Computed values

| Crystal | Symmetry | Method | Calculated DD-RSH-CAM Eg(min. direct) − Eg(fundamental) [eV] |
|---|---|---|---|
| Cd3Zn2TeSe4 | Imm2 | DD-RSH-CAM with spin-orbit coupling | 0.00 |
| monazite-type LaAsO4 | P21/c | DD-RSH-CAM with spin-orbit coupling | 0.11 |
| monoclinic Ag2Ga2Te3Se | C2 | DD-RSH-CAM with spin-orbit coupling | 0.00 |
| wollastonite (monocalcium silicate) | P-1 | DD-RSH-CAM | 0.16 |
| rhombohedral BaMgO2 | R-3m | DD-RSH-CAM with spin-orbit coupling | 0.41 |
| orthorhombic Ba2BiInSe5 | Cmc21 | DD-RSH-CAM with spin-orbit coupling | 0.31 |
| orthorhombic potassium metazirconate | Pnma | DD-RSH-CAM with spin-orbit coupling | 0.00 |
| Ca2Ge3O8 | C2/m | DD-RSH-CAM with spin-orbit coupling | 0.31 |
| orthorhombic Y2HfO5 | Cmcm | DD-RSH-CAM with spin-orbit coupling | 0.12 |
| orthorhombic TlCdHfF7 | Cmcm | DD-RSH-CAM with spin-orbit coupling | 0.00 |
| tetragonal Ba3Sn2O7 | I4/mmm | DD-RSH-CAM with spin-orbit coupling | 0.23 |
| β-GaSe | P63/mmc | DD-RSH-CAM with spin-orbit coupling | 0.25 |
| tetragonal In2TeS4 | I4/m | DD-RSH-CAM with spin-orbit coupling | 0.33 |
| monoclinic Cd3Ga2Te6 | C2 | DD-RSH-CAM with spin-orbit coupling | 0.00 |
| CsBSe3 | P21/c | DD-RSH-CAM with spin-orbit coupling | 0.10 |
| tetragonal Zn2SnSiP4 | I-4 | DD-RSH-CAM with spin-orbit coupling | 0.16 |